Formula; Symmetry; Theory; Density of states within about 0.2 eV of the Fermi level [states/eV per atom]
monoclinic ordered Mg0.5Cd0.5Te; C2/m; MS-B86bl; 0.255